With DFT-r2SCAN, we obtain for LaRu2Al2B (P4/mmm, #123) a sum of the elastic compliance constants s11 and s12 at 0 K of 2.52 1/TPa, an elastic compliance S13 at 0 K of -0.58 1/TPa and an elastic compliance S33 at 0 K of 4.85 1/TPa.
With r2SCAN+U, we obtain for kagome-staircase Ni3V2O8 an elastic compliance S11 at 0 K of 5.80 1/TPa, an elastic compliance S22 at 0 K of 5.14 1/TPa, an elastic compliance S33 at 0 K of 5.52 1/TPa, an elastic compliance S12 at 0 K of -1.51 1/TPa, an elastic compliance S13 at 0 K of -1.64 1/TPa and an elastic compliance S23 at 0 K of -1.48 1/TPa.